4H-CSi, nearest-neighbor P_C–Hᵢ pair, in its lowest form at each charge by hybrid DFT (HSE06) (remark: the pair may not be bound; not checked against measurements) => lowest principal value of the elastic dipole tensor for q = +2, EF = E_VBM (positive = expansive) 16.1 eV, intermediate principal value of the elastic dipole tensor (positive = expansive) for charge state +2, Fermi level at the VBM 22.8 eV, highest principal component of the elastic dipole tensor, P_max (charge state +2, Fermi level at the valence band maximum, positive for expansion of the host) 23.6 eV
monoclinic HfO2 [P21/c], interstitial F next to interstitial H, in its lowest form at each charge by hybrid DFT (HSE06) (remark: the supercell may bias an open shell's anisotropy; not checked against measurements) => lowest principal value of the elastic dipole tensor for q = +1, EF = E_VBM (positive = expansive) -0.7 eV, intermediate principal value of the elastic dipole tensor (positive = expansive) for charge state +1, Fermi level at the VBM 3.2 eV, highest principal component of the elastic dipole tensor, P_max (charge state +1, Fermi level at the valence band maximum, positive for expansion of the host) 9.5 eV